Simulation summary

We ran r²SCAN molecular dynamics on the recoil ejection of GeH from the surface of Ge(100)-(2×1), with one H on each dimer atom (kick along the outward normal to the group GeH as a whole, which has 3 Ge-Ge bonds to the surface and whose Ge lies 1.45 Å below the highest atom, 1.28 nm² cell at 0 K, one trajectory after a recoil of 8.04 eV) and found that its strongest force attracting the GeH species back towards the surface is 3.95 eV/Å, its upward displacement of the GeH at maximum restoring force is 1.08 Å, its polar angle of the GeH flight direction upon escape from the surface is 36 degrees, its tangential translational energy of the GeH fragment as it breaks free of the surface is 0.42 eV, its internal (rotational + vibrational) kinetic energy of the ejected GeH as it comes clear is 0.14 eV and its instantaneous kinetic energy of the substrate atoms as the GeH breaks clear is 0.40 eV.